DFT results

According to HSE06@PBE, BiSb3Se2Te4 (Cm) (remark: doubtful: the gap is so narrow that the bands may be crossed or inverted) has a theoretical direct band gap of 0.074 eV.
At the MACE-MPA-0+D3(BJ) (machine-learned potential) level, an O atom occupying a N lattice site (O_N) (next to 6 In) in AlInN3Sc (P-3m1) (substituted fraction x = 1/24) shows a substitution energy E_sub of -3.1 eV.
At the GGA-PBE level, a neutral vacant Sr site (Va_Sr) in Mg2Sr (P63/mmc) (36 atoms per supercell) shows a density of states within about 0.4 eV of the Fermi energy of 0.688 states/eV per atom.
At the SCAN level, a 2D sheet of 3R-MoSSe (R3m) (2 layers thick) (remark: doubtful) shows an electron affinity (EA) of 5.0 eV.
According to GGA-PBE, N5Sc4Y (I4/m) has a frequency of the lowest Γ-point optical mode (negative values denote imaginary frequencies) of 180.9 cm⁻¹.
At the GGA-PBE level, a 2D sheet of CIY shows a density of states within about 0.4 eV of the Fermi energy of 0.246 states/eV per atom.
At the SCAN level, a Ge atom occupying an Al lattice site (Ge_Al) (next to 9 Al and 3 Cu) in Al3Cu (C2/m) (substituted fraction x = 1/27) shows a density of states within about 0.4 eV of the Fermi energy of 0.347 states/eV per atom.
According to optB88-vdW, ordered Ta0.5Nb0.5WS4 (P1) has an atomic volume of 19 Å³ per atom.
According to r²SCAN, a 2D sheet of BrCrO has an electron affinity (EA) of 4.7 eV.
According to GGA-PBE, thortveitite-type As2Mg2O7 (110) (10.3 Å thin film) has an electron affinity (EA) of 4.5 eV.
According to GGA-PBEsol, the (100) surface of Mg3Zn2O5 (C2/m) (4.3 Å film) has a surface energy of 2.6 J/m².
According to r²SCAN, AlIn2P3 (010) (Cc) (7.0 Å thin film) has a surface energy of 0.7 J/m².
At the SCC-DFTB (tight binding) level, hcp Ag shows a density of states within about 0.2 eV of the Fermi energy of 0.344 states/eV per atom and an average electron speed at the Fermi level of 11.48 10⁵ m/s.
At the GGA-PBEsol level, ramsdellite MnO2 (Pnma) (remark: not the ground state) shows a theoretical band-gap energy of 0.5 eV. When MnO2 (β) is measured, the band gap is 0.26 eV (thermal gap from intrinsic conduction, intrinsic conductivity vs temperature).
At the GGA-PBE level, zinc-blende AlAs (F-43m) shows a theoretical band-gap energy of 1.5 eV. Measurements on AlAs (F-43m) find a band gap of 2.16 eV (cubic, indirect).
According to DFT-LDA, monoclinic GaTe (C2/m) has a CBM effective mass of 0.17 mₑ.